B20 RuSi, bromine atom occupying a silicon lattice site (Br_Si) by r2SCAN → net atomic charge of Br from Bader analysis, defect charge state +1 -0.23 e, net atomic charge of Br from Bader analysis, defect charge state 0 -0.25 e
beta-Ga2O3 in C2/m, Br on O's site, on the 4i site with 3 Ga neighbours at a mean 1.91 Å by r2SCAN → net atomic charge of Br from Bader analysis, defect charge state +2 -0.29 e, net atomic charge of Br from Bader analysis, defect charge state +1 -0.54 e
4H-SiC in P63mc, bromine atom occupying a carbon lattice site (Br_C), 2b site, CN = 4 (Si), d_avg = 1.88 Å by r2SCAN (remark: this charge state isn't settled) → net atomic charge of Br from Bader analysis, defect charge state +3 -0.90 e, net atomic charge of Br from Bader analysis, defect charge state 0 -0.82 e, net atomic charge of Br from Bader analysis, defect charge state -1 -0.82 e
tetragonal rutile SnO2, bromine atom occupying an oxygen lattice site (Br_O) by r2SCAN → net atomic charge of Br from Bader analysis, defect charge state +1 -0.46 e
α-quartz SiO2, bromine atom occupying an oxygen lattice site (Br_O) by r2SCAN → net atomic charge of Br from Bader analysis, defect charge state +1 -0.71 e, net atomic charge of Br from Bader analysis, defect charge state 0 -0.71 e, net atomic charge of Br from Bader analysis, defect charge state -1 -0.72 e
SnZn2O4 in P4122, bromine atom occupying an oxygen lattice site (Br_O), 8d site, nearest neighbors 3 Zn + 1 Sn, mean bond length 2.04 Å by r2SCAN → net atomic charge of Br from Bader analysis, defect charge state +1 -0.52 e
zinc-blende ZnSe in F-43m, bromine atom occupying a selenium lattice site (Br_Se) by r2SCAN → net atomic charge of Br from Bader analysis, defect charge state +1 -0.58 e